Calculated properties

At the DFT-PBEsol level, CdZnS2 (P3m1) shows a volume of 22 Å^3/atom.
At the HSE06@PBE level, MoWTe4 (P-6m2, No. 187) shows a theoretical largest gap near E_F of 1.146 eV and a theoretical E_LUMO − E_HOMO of 1.146 eV.
According to DFT-PBE, the (001) surface of scheelite-type CaMoO4 (I41/a) (11.3 Å film) has an ionization potential (IP) of 7.2 eV.
According to DFT-PBE, the (010) face of HfZrO4 (P21/m, No. 11) (5.4 Å film) has a CBM depth below vacuum of 2.8 eV.
According to DFT (r2SCAN), Ge substituting for P (GeP) in Al2NP (Cm, No. 8) (under -2.25% of biaxial strain in the (10-10) plane (on the ordered crystal's own axes), 1 in 8) (remark: doubtful) has a net magnetic moment of the simulation cell (spin only) of 0.481 μ_B and a max. atomic spin moment m_s of 0.115 μ_B.
According to DFT (LDA), a sheet of MnBiSbTe4 has an ionization potential (IP) of 4.7 eV.
According to LAK, Ge substituting for Al (GeAl) in cubic AlN (F-43m, No. 216) (1 in 27) has a theoretical largest gap near E_F of 4.203 eV and a theoretical E_LUMO − E_HOMO of 0.000 eV. In the lab, undoped AlN (zincblende, F-43m) shows a band gap of 5.34 eV.
At the PET-OMat-S (machine-learned potential) level, the (11-20) face of PtSeTe (P3m1, No. 156) (7.8 Å film) shows a surface energy σ of 0.8 J/m².
At the DFT-PBEsol level, a neutral Ge vacancy (VGe) in alpha-quartz GeO2 (27-atom cell) shows an average outward displacement of the defect's nearest neighbors of -0.207 Å and a max. displacement of host atoms of 0.624 Å.
According to PBEsol+U, NaCrSe2 (R-3m, No. 166) has a theoretical VBM–CBM gap of 0.6 eV.
According to PBEsol+D3(BJ)-ATM, a freestanding sheet of TlGaTeS (R3m, No. 160) (4 layers) has a theoretical VBM–CBM gap of 0.0 eV.
At the DFT-PBE level, a neutral Y-on-Ta antisite (YTa) in M'-YTaO4 (24-atom cell) shows an average outward displacement of the defect's nearest neighbors of 0.194 Å and a max. displacement of host atoms of 0.343 Å.